First-principles data

LaNiPN (#129), (100) facet, LaNiPN termination above LaNiPN by r²SCAN => work function 2.96 eV
LaFe<sub>2</sub>AsN (#63), (001) facet, a half-occupied layer of LaAs termination above Fe by r²SCAN => surface energy 1.69 J/m²